First-principles data

MnFe3Au2C2 (Pm, no. 6) by r2SCAN => mean distance from Mn to its 3 nearest neighbours 1.983 Å, mean distance from Fe to its 3 nearest neighbours 1.935 Å